First-principles data

| Crystal | Symmetry | Functional | Result |
|---|---|---|---|
| La$_{3}$AuIn$_{2}$ | P4/mmm, No. 123 | r²SCAN | electrons per atom (filled shells, La 5d) 2.2; band centre from the Fermi level (filled shells, La 5d) -1.92 eV; electrons per atom (filled shells, La 4f) 0.1; band centre from the Fermi level (filled shells, La 4f) -1.35 eV; electrons per atom (filled shells, Au 5d) 9.6; band centre from the Fermi level (filled shells, Au 5d) -4.84 eV |
| CuSnSb | F-43m, No. 216 | r²SCAN | shear modulus 14.5 GPa; Young's modulus 40.7 GPa; Poisson ratio 0.40; density 7.30 g/cm³; hydrostatic bulk modulus 70.4 GPa; universal anisotropy index 4.3 |
| YScIrO$_{6}$ | P-31c, No. 163 | r²SCAN | mean spins with what they induce (Ir) 2.83 μB |
| L21 Ni$_{2}$HfSn | - | r²SCAN | interband ε2 (0.5 eV) 17; interband ε2 (0.75 eV) 18; interband ε2 (1 eV) 24; interband ε2 (1.25 eV) 19; interband ε2 (1.5 eV) 15; interband ε2 (2 eV) 13 |